First-principles data

Task: estimate the r²SCAN result for La$_2$LuSi$_2$ (P4/mbm, tetragonal).
Answer: average volume per atom 26 Å3/atom

Task: estimate the r2SCAN+rVV10 result for Tl$_2$Ag$_2$ThS$_4$ (C2/m, monoclinic).
Answer: energy offset between the first and second valence bands 0.07 eV

Q: What does r2SCAN+U give for VO(SO4)·H2O (P212121)?
A: The E$_{form}$ is -1.7 eV atom⁻¹.

Q: What does r2SCAN shifted to the HSE06 gap give for LiLaZn$_2$H$_8$ (P-3, trigonal)?
A: The refractive index perpendicular to the c axis at 589 nm is 2.28 and the refractive index n$_c$ at 589 nm is 2.19.